| compound | space group | functional | remark | CBM effective mass [m_0] |
|---|---|---|---|---|
| Sr5Se4Te | Immm | HLE16 | doubtful | 0.51 |
| CsK3Au2Bi2 | No. 6 | HSE | - | 0.25 |
| HfRuI2Br4 | No. 12 | r2SCAN+D3(BJ) | doubtful | 0.73 |
| HfAuAl | No. 216 | WC | - | 0.32 |